Calculated properties

## WTeS (C2/m, no. 12), free-standing 2D crystal, 1-layer
DFT (r2SCAN) results
electron effective mass: 0.59 m_e

## Al4P2AsSb (R3m, no. 160)
r2SCAN+D3(BJ) results
electron effective mass: 0.34 m_e